compound & space group & case & method & remark & result & observed \\
\hline
(100) rutile-type tungsten dioxide surface & - & 12.4 Å film & DFT-PBEsol & - & WF 5.97 eV & WO2 (P21/c): work function 4.95 eV \\
β-gallium(II) sulfide & - & isolated sheet, 1 layer & DFT-HSE06 & - & electron affinity 3.50 eV & - \\
C16 Zr2Ni & I4/mcm & Hf substituting for Zr, 1 in 16 & DFT-r2SCAN & - & N(E) within ~0.4 eV of E$_{F}$ 1.070 states/eV per atom & - \\
Co & Fm-3m & (111) surface, 10.0 Å film & DFT-PBE & - & magnetic moment 1.67 μB per atom & - \\
SSeTi & - & neutral $\mathrm{V_{Se}}$ in a sheet, 36-atom cell & revPBE & - & calculated HOMO-LUMO gap 0.000 eV & - \\
rhombohedral NiSi$_{4}$Ti & R$\bar{3}$m & - & DFT-PBEsol & - & cell parameter a 3.646 Å; cell parameter along the c axis 22.67 Å; calculated density 4.177 g/cm³; average nearest-neighbour interatomic distance 2.356 Å; minimum nearest-neighbour distance 2.287 Å & - \\
(11$\bar{2}$0) rhombohedral La$_{2}$MgO$_{6}$Ti surface & R$\bar{3}$ & 8.4 Å film & DFT-PBE & - & ionisation energy 5.90 eV & - \\
(10$\bar{1}$0) wurtzite germanium carbide surface & - & 14.0 Å film, hydrogen-capped & DFT-PBEsol & - & distance between the slab's top and bottom atomic planes, not counting H 12.09 Å; minimum interatomic distance excluding H atoms 1.968 Å & - \\
ZnIn2S4 & I41/amd & neutral Zn-on-In antisite, 28-atom cell, from the pure elements & PBE+D3(BJ) & doubtful: it includes the strain energy of another functional's geometry & defect formation energy 1.20 eV & - \\
(11$\bar{2}$0) rhombohedral CdSnTe$_{3}$ surface & R3m & 4.4 Å film & DFT (LDA) & doubtful: it includes the strain energy of another functional's geometry & γ$_{surf}$ 0.21 J m-2 & - \\
hexagonal HfRe$_{2}$ & P6$_{3}$/mmc & - & DFT-PBEsol & - & calculated electronic band gap 0.00 eV & band gap 0 eV (C14, a metal, no gap) \\
fcc aluminum & - & - & DFT-PBE & - & cell parameter a 4.042 Å; calculated density 2.714 g/cm³; average nearest-neighbour interatomic distance 2.858 Å; minimum nearest-neighbour distance 2.858 Å & a = 4.05 Å, density 2.7 g/cm³ (cast) \\
zinc-blende aluminum nitride & - & neutral $\mathrm{V_{N}}$, 54-atom cell & DFT (LDA) & doubtful: the moment doesn't fit the electron count, so bands are partly filled on this k-mesh & calculated widest band gap in the vicinity of the Fermi level 2.725 eV; calculated HOMO-LUMO gap 0.000 eV & undoped AlN (zincblende, F-43m): band gap 5.4 eV (indirect) \\
SnGeSb4Se8 & - & Si substituting for Sb (site 3 of 4) in a sheet, 12.5% Si & DFT (LDA) & doubtful & WF 5.22 eV & - \\
AlBN$_{2}$ & - & isolated sheet & DFT-HSE06 & - & ionisation energy 6.19 eV & - \\
orthorhombic As$_{5}$GaIn$_{4}$ & Imm2 & - & WC & doubtful: it includes the strain energy of another functional's geometry & E$_{f}$ -0.21 eV/atom & - \\
WSi$_{2}$ (tungsten disilicide) & - & (001) slab, about 8 Å thick & DFT-r2SCAN & - & N(E) within ~0.2 eV of E$_{F}$ 0.458 states/eV per atom & - \\
orthorhombic Ge$_{3}$O$_{8}$Ti & Imm2 & - & MACE-MPA-0 (machine-learned potential) & doubtful: the cell and its end members may not have kept one structure & alloy formation enthalpy from the I4/mmm parent compounds TiO$_{2}$ and GeO$_{2}$ 94.85 meV/atom & - \\
Co$_{2}$Pd & - & (110) slab, about 7 Å thick ({100} on the underlying cubic axes), with Cu for the outermost Pd & DFT-PBEsol & - & WF 4.76 eV & - \\
tetragonal Cd$_{2}$SSe & P$\bar{4}$m2 & neutral $\mathrm{V_{Cd}}$ (next to 4 Se), 24-atom cell, from the pure elements & MACE-MPA-0 (machine-learned potential) & - & defect formation energy 2.88 eV & - \\
rhombohedral GeMg$_{2}$O$_{6}$Ti & R3 & $\mathrm{Bi_{Ge}}$, 1 in 4 & DFT-PBE & - & calculated widest band gap in the vicinity of the Fermi level 1.308 eV; calculated HOMO-LUMO gap 0.131 eV & - \\
Ag & Fm-3m & - & WC & doubtful & N(E) within ~0.4 eV of E$_{F}$ 0.324 states/eV per atom & - \\
cubic barium fluoride & Fm$\bar{3}$m & $\mathrm{Cs_{Ba}}$, 25% Cs & DFT-PBE & - & cell parameter a 6.398 Å; mean dopant-site bond length (CN = 8) 2.919 Å; atomic volume change ΔΩ/Ω$_{0}$ 6.307 % & - \\
BiSb$_{3}$Se$_{3}$Te$_{3}$ & - & isolated sheet & PET-OMat-S+D3(BJ) (machine-learned potential) & - & enthalpy of mixing from the two-dimensional end members BiSb$_{3}$Te$_{6}$ and BiSb$_{3}$Se$_{6}$ of the same structure type 9.312 meV/atom & - \\